interstitial O solute at the asymmetric Σ75 CSL boundary (3 -4 0)/(2 -11 10) (misorientation angle 52.2°) in CsCl-structure NiAl, MLFF-screened site, rank 1 out of 141 counting from the most stable, areal solute concentration 0.81 atoms/nm²
functional: RPBE
remark: not checked against measurements; may depend on the cell's size
segregation energy (segregated site minus most favorable site in bulk NiAl): -1.91 eV